Simulation summary

According to LAK ΔSCF on r2SCAN geometries, a Zn atom (with a share of the trapped electrons; neighbours O at 2.01, 2.07 and 2.07 Å; nearest metal Ga at 2.40 Å; 1.41 Å from the defect) at an O vacancy holding one H (charge -1; as H on metal; the missing O was bonded to 2 In and 1 Zn; nearest metals Zn at 1.4 Å, Ga at 1.5 Å, In at 2.4 Å, Zn at 2.9 Å and Zn at 3.5 Å) in melt-quenched amorphous InGaZnO4 (quench rate 3 K/ps) (remark: not checked against measurements; a learned potential made the glass; metals trap two of the electrons, and in HSE06 such forms are almost never as stable as charge +1; without the cell's charged background, about 0.2 eV higher per unit of positive charge) has a Zn 2p core-level binding energy shift relative to the Zn average in the defect-free film of 0.04 eV.